r2SCAN+SOC run on tetragonal Al8Rh in I4/mmm, (100) facet, 16.8 Å thick layer finished: electron work function = 3.99 eV
HSE06 run on monoclinic CuCo8Sc3 in Cm finished: D(E) averaged from about 0.4 eV below to about 0.4 eV above EF = 0.330 states/eV per atom, spin polarization around the Fermi energy = 3.91 %, highest spin magnetic moment among all atomic sites = 2.096 Bohr magnetons
HSE12s run on triclinic diantimony trisulfide in P-1, 2D sheet, 2L finished: theoretical lowest direct bandgap = 3.076 eV, hole effective mass mh* harmonically averaged over directions = 1.721 m₀; vs lab value: bulk Sb2S3 (Pnma): smallest direct gap 1.72 eV (single crystal, direct, optical absorption)
r2SCAN+SOC run on hexagonal scandium monoselenide in P-6m2, point defect I(Se), on 1 of 18 sublattice sites finished: D(E) averaged from about 0.4 eV below to about 0.4 eV above EF = 0.981 states/eV per atom
HSE06 run on monoclinic Al3Ga5As2Sb6 in Pm, neutral point defect V(Sb) (site 6 of 6), cell size N_atoms = 32 finished: theoretical energy gap between occupied and unoccupied states = 0.000 eV
PBEsol run on Heusler FeCo2Si, point defect Rh(Fe), on 1 of 8 sublattice sites finished: lattice parameter along the a axis = 5.565 Å, average nearest-neighbor distance at the 8-coordinate dopant site = 2.522 Å, ΔV_atom/V_atom = 0.822 %
rev-vdW-DF2 run on tetragonal Au4Pd4Ba3 in I-42m, neutral point defect N(i), 33 atoms per supercell, pure elements as reference (remark: doubtful: it includes the strain energy of another functional's geometry) finished: defect formation enthalpy ΔHf = 1.27 eV
PBEsol run on orthorhombic bismuth orthoniobate in Cmc21 finished: hole effective mass mh* harmonically averaged over directions = 1.457 m₀